First-principles data

| Crystal | System | Theory | Remark | E − E(AbC AbC) [meV per unit cell] | Vertical distance between the nearest atomic planes of adjacent layers [Å] | Potential step (top vacuum minus bottom vacuum) [mV] |
|---|---|---|---|---|---|---|
| parallel bilayer of PtSe2 on SnS2 with its upper layer shifted 7/12 of the cell's long diagonal from AbC CaB stacking | sites lettered from the bottom, anions in capitals, strained to a common lattice, AbC AbC is at 1/3 | r2SCAN+rVV10 | not checked against measurements | 4.70 | 3.124 | -5.5 |